First-principles data

HSE06 hybrid DFT gives SnSTe (Pmna, no. 53) (remark: doubtful: it includes the strain energy of another functional's geometry) an energy relative to the Aem2 ordering of -53.87 meV/atom.